Li2TaNbO6 in R3 | TPSS (remark: doubtful: it includes the strain energy of another functional's geometry) | ΔHf -2.66 eV/atom
Sn2PtS6 (tin platinum sulfide) in P-3m1, no. 164 | PBE+D3(BJ) | ΔHf -0.50 eV/atom
ordered In0.5Ga0.5Bi in P4/mmm, no. 123 | r2SCAN | ΔHf 0.17 eV/atom
RuCu2Al6 in I4/mmm | r2SCAN | ΔHf -0.25 eV/atom
InGaTe3 (indium gallium telluride) in R32, no. 155 | PBE | ΔHf -0.17 eV/atom
MgZn2O3 (magnesium zinc oxide) in P3m1, no. 156, ordering with P3m1 symmetry, 17% of pairs unlike | MACE-MPA-0 (machine-learned potential) | ΔHf -1.97 eV/atom
H2HgO4Sn in Pmc21, no. 26 | PBE (remark: doubtful: it includes the strain energy of another functional's geometry) | ΔHf -1.02 eV/atom
CoFe in R-3m | r2SCAN (remark: doubtful: it includes the strain energy of another functional's geometry) | ΔHf 0.19 eV/atom